{"compound": "isolated H adatom on Ag(100)", "method": "r2SCAN+rVV10", "dTS(ad–Ag), shortest, lowest-barrier hop [Å]": 1.80, "adatom height at the transition state of the easiest hop, relative to the clean surface's outermost atom [Å]": 1.09, "net Bader charge at the saddle point of the lowest-energy hopping path [e]": -0.23, "abs(μ_spin) on the adatom (Hirshfeld, easiest-hop saddle) [μ_B]": 0.00}